Computed values

crystal; symmetry; case; functional; result; measured
trigonal Ti₃B₈O₆N₈; P3; -; DFT-r2SCAN; "calculated density 2.77 g/cm3; decomposition energy (negative if stable) 70 meV/atom; cohesion energy 6.75 eV/atom"; -
Ta14InGa3SnC10; P3m1; -; DFT-r2SCAN; "calculated density 13.16 g/cm3; decomposition energy (negative if stable) 17 meV/atom; cohesion energy 7.56 eV/atom; N(E_F) 0.24 per eV per atom"; -
triclinic GdAg₇CdSn₃Te₄Se₈; P1; -; DFT-r2SCAN; "calculated density 5.92 g/cm3; decomposition energy (negative if stable) 70 meV/atom; cohesion energy 3.09 eV/atom"; -
monoclinic ordered Ga₀.₇₅Al₁.₂₅O₃; C2/m; -; DFT-r2SCAN; "calculated density 4.64 g/cm3; decomposition energy (negative if stable) 19 meV/atom; cohesion energy 5.86 eV/atom"; -
monoclinic CsRb(SH)(SeH); P2₁/m; -; r2SCAN+rVV10; "calculated density 3.15 g/cm3; decomposition energy (negative if stable) 33 meV/atom; cohesion energy 2.89 eV/atom"; -
monoclinic Ca₂TiO₄; P2₁/c; -; DFT-r2SCAN; "calculated density 3.37 g/cm3; decomposition energy (negative if stable) 54 meV/atom; cohesion energy 6.22 eV/atom"; -
tetragonal Fe₅As₄; I4/m; -; DFT-r2SCAN; "calculated density 7.29 g/cm3; decomposition energy (negative if stable) 6 meV/atom; cohesion energy 3.96 eV/atom; N(E_F) 0.38 per eV per atom"; -
orthorhombic La₃SmNi₄; Pmm2; -; DFT-r2SCAN; "calculated density 7.48 g/cm3; decomposition energy (negative if stable) 3 meV/atom; N(E_F) 0.74 per eV per atom"; -
T′-Nd2CuO4; I4/mmm; -; DFT-r2SCAN; "calculated density 7.22 g/cm3; decomposition energy (negative if stable) -17 meV/atom"; density = 7.3 g/cm³ (tetragonal)
orthorhombic Cs₁₉InAs₄S₁₆F₈; Amm2; -; DFT-r2SCAN; "calculated density 3.51 g/cm3; decomposition energy (negative if stable) 96 meV/atom; cohesion energy 3.26 eV/atom"; -
monoclinic SiSe₂; C2/c; -; r2SCAN+D4; "calculated density 3.79 g/cm3; decomposition energy (negative if stable) 26 meV/atom"; SiSe2 (phase not stated): density = 3.665 g/cm³
cubic TiSi₁₅C₁₆; I4̄3m; -; DFT-r2SCAN; "calculated density 3.27 g/cm3; decomposition energy (negative if stable) 73 meV/atom; cohesion energy 6.41 eV/atom"; -
CaTe; F-43m; -; DFT-r2SCAN; "calculated density 3.14 g/cm3; decomposition energy (negative if stable) 282 meV/atom; cohesion energy 3.82 eV/atom"; "CaTe (B1, Fm-3m): density = 4.33 g/cm³; CaTe (Fm-3m): cohesive energy = 662 kJ/mol, or 3.43 eV per atom (heats of formation)"
trigonal Ge₃SbTe₂; P3m1; -; DFT-r2SCAN; "calculated density 5.99 g/cm3; decomposition energy (negative if stable) 129 meV/atom; cohesion energy 3.06 eV/atom; N(E_F) 0.31 per eV per atom"; -
trigonal NaZr₈TaC₈Sb₂; P31m; -; DFT-r2SCAN; "calculated density 7.06 g/cm3; decomposition energy (negative if stable) 26 meV/atom; cohesion energy 6.92 eV/atom; N(E_F) 0.34 per eV per atom"; -
trigonal Rh₂In₂Sn; P3̄m1; -; DFT-r2SCAN; "calculated density 9.62 g/cm3; decomposition energy (negative if stable) 10 meV/atom; cohesion energy 4.26 eV/atom; N(E_F) 0.41 per eV per atom"; -
orthorhombic Ba₁₂Zr₉W₂O₃₆; Cmmm; -; DFT-r2SCAN; "calculated density 6.42 g/cm3; decomposition energy (negative if stable) 29 meV/atom; cohesion energy 6.69 eV/atom"; -
tetragonal Ba₂Sr₆LaAsS₈; P4₂/mnm; -; r2SCAN+rVV10; "calculated density 4.07 g/cm3; decomposition energy (negative if stable) 44 meV/atom; cohesion energy 5.03 eV/atom"; -
tetragonal FePd; P4/nmm; -; DFT-r2SCAN; "calculated density 9.82 g/cm3; decomposition energy (negative if stable) 4 meV/atom; cohesion energy 4.49 eV/atom; N(E_F) 0.61 per eV per atom"; -
hexagonal LaHf₃N₄; P6₃/mmc; -; DFT-r2SCAN; "calculated density 11.73 g/cm3; decomposition energy (negative if stable) 43 meV/atom; cohesion energy 7.09 eV/atom; N(E_F) 0.30 per eV per atom"; -
tetragonal V₅W₁₆MoSnSb; I4mm; -; DFT-r2SCAN; "calculated density 15.26 g/cm3; decomposition energy (negative if stable) 84 meV/atom; cohesion energy 6.77 eV/atom; N(E_F) 0.47 per eV per atom"; -
monoclinic CeZr₆Sn₁₆TcO₄₈; C2/m; -; DFT-r2SCAN; "calculated density 6.49 g/cm3; decomposition energy (negative if stable) 114 meV/atom; cohesion energy 5.53 eV/atom"; -
Hf12O23; Cm; no spin; DFT-r2SCAN; "calculated density 8.30 g/cm3; cohesion energy 7.73 eV/atom"; -
cubic NiRuSb₆; Pn3̄; -; DFT-r2SCAN; "calculated density 7.53 g/cm3; decomposition energy (negative if stable) -36 meV/atom; cohesion energy 3.49 eV/atom"; -